DFT results

Crystal	Space group	Functional	Remark	Formation energy from the elements [eV per atom]
SrCa2NP	P4/mmm	HSE06	-	-0.98
ordered In0.5Ga0.5Se	Cm	rev-vdW-DF2	-	-0.48
La2Si3	Imm2	rSCAN	-	-0.71
ordered Sr0.5Ca0.5O	I41/amd	r2SCAN	-	-3.10
Li2MgSnSe4	P2/m	LDA	doubtful: it includes the strain energy of another functional's geometry	-0.92
MgHg2ZnTe4	R3m	HSE06	-	-0.54
Ir4Ga4AlB	C2/m	PBEsol	-	-0.40
La4SnSe2S	I4/mmm	PBEsol	-	-1.75
Cs5HBr4	C2/m	r2SCAN-L	-	-1.67
TiW2CN2	Amm2	rMS-RPBEl	doubtful: it includes the strain energy of another functional's geometry	-0.37
Ga3AlP2As2	R3m	r2SCAN	-	-0.53
Ti4WGa3	P4/mmm	PET-OMat-S (machine-learned potential)	-	-0.35